Computed values

We ran HSE06@PBE on Al2CS (space group #160) (-0.5% uniaxial strain along [1-100]) and found that its calculated band-gap energy is 1.8 eV.
We ran GGA-PBEsol on TaNb2V3N6 (space group Pm) and found that its calculated band-gap energy is 0.0 eV.
When ordered Sn0.5Ge0.5Se0.5Te0.5 (space group #31) (-1% uniaxial strain along [001]) is calculated with rev-vdW-DF2, the mean atomic volume is 28 Å³/atom.
When CdZnSSe (space group P3m1) is calculated with GGA-PBEsol, the electron effective mass m* is 0.10 mₑ.